First-principles data

DFT-PBEsol gives cubic NbPbO3 (space group Pm-3m) (-1.2% biaxial strain in the (001) plane) an electronic density of states near the Fermi level (within about 0.2 eV) of 0.387 states/eV per atom, an energy difference ΔE with respect to the unstrained lattice of 4.618 meV per atom and a mean biaxial stress (tension positive) of -4.768 GPa.

DFT-PBE gives fcc Ag (remark: doubtful) an electronic density of states near the Fermi level (within about 0.2 eV) of 0.263 states/eV per atom.

SCAN predicts that cubic Pb3Sr (space group Pm-3m) (+2% biaxial strain in the (111) plane) has an electronic density of states near the Fermi level (within about 0.2 eV) of 0.338 states/eV per atom, an energy difference ΔE with respect to the unstrained lattice of 5.932 meV per atom and a mean biaxial stress (tension positive) of 1.420 GPa.

DFT (LDA) gives TaTiC2 (space group P4/mmm) an electronic density of states near the Fermi level (within about 0.2 eV) of 0.290 states/eV per atom and an average electron speed at the Fermi level of 6.860 10⁵ m/s.

LDA (VWN) predicts that tetragonal Al2AsN (space group P4/mmm) (-1.5% uniaxial strain along [100]) has an electronic density of states near the Fermi level (within about 0.2 eV) of 0.161 states/eV per atom and an average electron speed at the Fermi level of 4.006 10⁵ m/s.

LAK predicts that rhombohedral PdFe (space group R-3m) has an electronic density of states near the Fermi level (within about 0.2 eV) of 0.728 states/eV per atom, an average electron speed at the Fermi level of 4.390 10⁵ m/s, a spin polarization near EF of -68.40 % and a largest atomic spin magnetic moment of 3.178 Bohr magnetons. When PdFe (CuAuI type, P4/mmm) is measured, the ordered moment is 2.85 μB (for Fe).

r2SCAN+D4 gives L10 CuAu (+2% biaxial strain in the (001) plane, other dimensions held) an electronic density of states near the Fermi level (within about 0.2 eV) of 0.299 states/eV per atom and an average electron speed at the Fermi level of 12.03 10⁵ m/s.

revPBE predicts that B2 AgSc has an electronic density of states near the Fermi level (within about 0.2 eV) of 0.867 states/eV per atom.

TPSS gives tetragonal Pb2CdCuO4 (space group P4mm) an electronic density of states near the Fermi level (within about 0.2 eV) of 0.242 states/eV per atom.

DFT-PBEsol predicts that L12 Al3Sc has an electronic density of states near the Fermi level (within about 0.2 eV) of 0.330 states/eV per atom and an average electron speed at the Fermi level of 7.137 10⁵ m/s.

DFT-PBEsol predicts that orthorhombic Sn8AuCo (space group C222) (-3% uniaxial strain along [100], other dimensions held) has an electronic density of states near the Fermi level (within about 0.2 eV) of 0.389 states/eV per atom, an energy difference ΔE with respect to the unstrained lattice of 8.856 meV per atom and an axial stress under uniaxial loading (tensile positive) of -4.221 GPa.

LDA (VWN) predicts that rock-salt AgF (space group Fm-3m) has an electronic density of states near the Fermi level (within about 0.2 eV) of 0.649 states/eV per atom and an average electron speed at the Fermi level of 1.872 10⁵ m/s.